Simulation summary

Within evGW0 from r2SCAN, PbS5 [P21/m] is found to have a minimum direct band gap (evGW0) of 1.00 eV. AlCNSi [P3m1] was studied in evGW0 from r2SCAN, where its minimum direct band gap (evGW0) equals 5.99 eV. Mg2PN3 [Cmc21] was studied in evGW0 from r2SCAN, where its minimum direct band gap (evGW0) equals 6.80 eV. In4S3 [Pnnm] was studied in evGW0 from r2SCAN, where its minimum direct band gap (evGW0) equals 1.40 eV.